Simulation summary

Within HISS+SOC, the (100) surface of MgIrZn2 (I4/mmm) (5.7 Å film) is found to have a calculated bandgap of 0.0 eV.
Within DFT-PBEsol, Mg2SiGeO6 (Cm) is found to have an average bond length from Si to its 4 closest atoms of 1.670 Å and an average bond length from Ge to its 4 closest atoms of 1.876 Å.
Within DFT-r2SCAN, a (111)-oriented surface of Ca2Rh6B (Fm-3m) (4.7-Å-thick slab) is found to have a work function φ of 3.7 eV.
Nb2WSi3Ge3 (C2) was studied in WC (remark: doubtful: it includes the strain energy of another functional's geometry), where its ΔE_mix vs. C222 Nb2WSi6 and C222 Nb2WGe6 equals 24.68 meV/atom.